{"compound": "AlIn2P3", "space_group": "#8", "method": "mBJ", "hole effective mass (harmonic mean over directions) [m_0]": 0.373}
{"compound": "TlNO2", "space_group": "#152", "system": "under biaxial strain of +2.4% in the (0001) plane", "method": "HSE06", "remark": "doubtful", "hole effective mass (harmonic mean over directions) [m_0]": 2.437}
{"compound": "Sr2CPNIBr", "space_group": "#6", "system": "keeping the Ba2CPNIBr lattice", "method": "vdW-DF-C09", "remark": "doubtful", "hole effective mass (harmonic mean over directions) [m_0]": 2.012}
{"compound": "Al3Ga5Se5S3", "space_group": "#156", "method": "LDA", "hole effective mass (harmonic mean over directions) [m_0]": 0.547}
{"compound": "kesterite-type ZnCu2SiS4", "method": "PBEsol", "hole effective mass (harmonic mean over directions) [m_0]": 0.890, "G_Hill [GPa]": 38.14, "Hill Young's modulus EH [GPa]": 100.4, "single-crystal elastic constant C11 [GPa]": 123.7, "single-crystal elastic constant C12 [GPa]": 73.35}
{"compound": "Zn3CdSe3Te", "space_group": "#160", "method": "SOGGA", "hole effective mass (harmonic mean over directions) [m_0]": 0.192}
{"compound": "Sn2PbSe2Te", "space_group": "#156", "method": "SCAN+rVV10", "hole effective mass (harmonic mean over directions) [m_0]": 0.161}
{"compound": "CSe2", "space_group": "#136", "system": "under an applied pressure of 0.5 GPa", "method": "HSE06+D3", "remark": "doubtful", "hole effective mass (harmonic mean over directions) [m_0]": 0.698}